With optB88-vdW//r²SCAN+rVV10, we obtain for the reaction MoCl5 → MoCl4* + Cl* at a full inhibitor layer of 1,2,4-triazole (bound by triazole + OH* → C2H2N3* + H2O; 2.7 per nm²) on amorphous Al2O3 with 7.2 OH/nm² (1.11 nm² surface unit cell) (remark: not checked against measurements; from a constrained structure, not a true saddle; one patch of a glass that a learned potential made; the slab has a lower form; the top may be a constrained point on the way into the layer) a TS energy relative to separated reactants of -0.83 eV, an energy barrier with respect to the adsorbed state of 0.92 eV and a ΔE‡ shift of the TS level by the inhibitor (inhibited − uninhibited, best site on each) of 0.75 eV.